Calculated properties

Compound	Symmetry	Theory	Maximum acousto-optic figure of merit M2 for longitudinal waves [10⁻¹⁵ s³/kg]	Largest Brillouin scattering figure of merit n⁷p²/ρv [10⁻⁹ m² s/kg]	Pressure dependence of the mean index of refraction d⟨n⟩/dP [10⁻³ per GPa]	Maximum stress-optic constant C [per TPa]
Dy(CN2)F	Cmcm, #63	r2SCAN+rVV10	6.25	210	5.65	8.14
YTaO4	I41/amd	r2SCAN+rVV10	1.74	94.0	2.21	14.92
Cu2BeGeTe4	I-4, #82	r2SCAN+rVV10	154.09	3613	-38.21	36.2
YCu2ScTe4	P2/m, #10	r2SCAN+rVV10	150.79	8204.5	42.22	50.86
cubic ZnSe	-	r2SCAN+rVV10	6.08	21.6	-2.91	22
BeGeSb2	I-42d	r2SCAN+rVV10	50.65	1179	-22.68	26.05
beta-ZnP2	P2_1/c, #14	r2SCAN+rVV10	5.38	782.3	3.93	26.1
BaYCuS3	Cmcm, #63	r2SCAN+rVV10	11.72	572.7	12.30	10